RPBE on r²SCAN geometries predicts that Co substituting for Ni in Ni3Si (Pm-3m, no. 221) has a magnetic moment of Co of 0.2 μB. RPBE on rescaled PBEsol geometries gives the Co solute atom at the (100) surface of Cu (Fm-3m, no. 225) (substitutional Co on a step-edge Cu site of unreconstructed vicinal (9 -1 1), 11.4 Å wide terraces, one Co every 7.6 Å along the [011] step direction) a magnetic moment of Co of 1.8 μB. DFT (PBEsol) predicts that the Co solute atom at the (111) surface of Rh (Fm-3m, no. 225) (Co substituting for an edge Rh atom of the close-packed B-type step (triangular microfacet) on unreconstructed vicinal (332), terrace width 12.3 Å, one Co per 8.0 Å of step) has a magnetic moment of Co of 1.9 μB.